HSE run on Sc4Ga3N7 (space group R3m) finished: calculated band-gap energy = 1.7 eV